Calculated properties

Compound & Case & Functional & Remark & Result \\
\hline
transition state of the gas-phase reaction Si(CH3)3(N(CH3)2) + Si(OH)(NH2)3 → Si(CH3)3(OSi(NH2)3) + HN(CH3)2 & singlet path; second reactant: a molecular model of a silanol on nitride; surface modeled: silicon nitride & ωB97X-D3(BJ) & - & d(Si–N) of the breaking bond 1.89 Å; MBO of the breaking Si–N bond 0.76; d(H–O) of the breaking bond 1.53 Å; MBO of the breaking H–O bond 0.20; length of the developing silicon–oxygen bond 2.34 Å; Mayer bond order of the developing silicon–oxygen bond 0.32 \\
thermal-mode ALD Ru on Ru(0001) (precursor: Ru(Me-amd)2(CO)2, co-reactant: Al(CH3)3) & doses: 10 Pa for 2 s then 100 Pa for 10 s, with 5 s purges, Me-amd: N,N'-dimethylacetamidinate & a mean-field microkinetic model on RPBE//rev-vdW-DF2 (worse than guessing on published processes) & this model missed its lab check; the model has no sink for the precursor's carbon, so any that stays limits growth; no growth of Ru, with solid C favoured; that may be false, as this functional puts deposition too far uphill & net growth per cycle of ruthenium at a deposition temperature of 100 °C 0.00 atoms/nm²; net growth per cycle of ruthenium at a deposition temperature of 200 °C 0.00 atoms/nm² \\
NH3 on clean Ge(100)-p(2×2) with buckled dimers & coverage 0.78 per nm², intact & RPA@PBEsol//r²SCAN+rVV10 & this method missed its lab check & adsorption energy E_ads (negative = exothermic) -1.05 eV \\
rhombohedral antimony telluride & Al atom occupying a Sb lattice site (AlSb), in the growth that favours it most, with chemical potentials relative to the elements of -1.04 eV for Al and -0.05 eV for Sb & r²SCAN+rVV10 with HSE06 band edges & an unsure finite-size correction; not checked against measurements & E_f(q = 0, E_F = E_VBM) 0.35 eV; formation energy with the Fermi level at midgap 0.35 eV \\